a vertical WSeTe/Mo0.5W0.5Se2 heterostructure of monolayers was studied in HSE06 with r2SCAN's spin-orbit shift, where its theoretical lower sheet's gap equals 1.759 eV and its theoretical upper sheet's gap equals 1.493 eV.

Within HSE06 with r2SCAN's spin-orbit shift, a vertical SnS/CdPSe3 heterostructure of monolayers is found to have a theoretical lower sheet's gap of 2.368 eV and a theoretical upper sheet's gap of 2.126 eV.

a vertical TeO2/SnS2 heterostructure of monolayers was studied in HSE06 with r2SCAN's spin-orbit shift, where its theoretical lower sheet's gap equals 2.457 eV and its theoretical upper sheet's gap equals 3.665 eV.

a vertical Mo0.25W0.75Te2/In2Se3-oct heterostructure of monolayers was studied in HSE06 with r2SCAN's spin-orbit shift (remark: unreliable, as it has next to no gap), where its theoretical lower sheet's gap equals 1.504 eV and its theoretical upper sheet's gap equals 1.223 eV.